Computed values

Calculations on the (0001) surface of Ti3Au3C2 (space group R-3m) with r2SCAN yield a surface energy of 0.82 J/m2.

With r2SCAN+rVV10, we obtain for AuHg2 (10-13) (space group P6_3/mmc, #194) (remark: perhaps lowered by a distortion) a surface energy of 0.44 J/m2.

Calculations on CaZrSb2 (01-11) (space group P-3m1, #164) with r2SCAN yield a surface energy of 0.79 J/m2.

With r2SCAN, we obtain for the (010) surface of Nd2HfBO2N3 (space group Pnma) a surface energy of 0.76 J/m2.

With r2SCAN, we obtain for BaMg2Bi2 (11-20) (space group P-3m1, #164) a surface energy of 0.53 J/m2.

Calculations on Mn4ScN5 (310) (space group I4/m, #87) with r2SCAN yield a surface energy of 0.99 J/m2.

With r2SCAN, we obtain for the (110) surface of Cs2InGaSe4 (space group C2) a surface energy of 0.11 J/m2.

With r2SCAN, we obtain for Pt7AuO15F (10-11) (space group P3_1, #144) a surface energy of 1.34 J/m2.

With r2SCAN, we obtain for Zn4In (130) (space group Cmcm, #63) a surface energy of 0.60 J/m2.

Calculations on chopinite Mg3(PO4)2 (10-2) (space group P2_1/c, #14) with r2SCAN yield a surface energy of 0.75 J/m2.

Calculations on the (111) surface of Ti3Cu4Sn4 (space group I-42m) with r2SCAN (remark: may be polar) yield a surface energy of 1.39 J/m2.

Calculations on L12 Cu3Al (110) with r2SCAN yield a surface energy of 1.73 J/m2.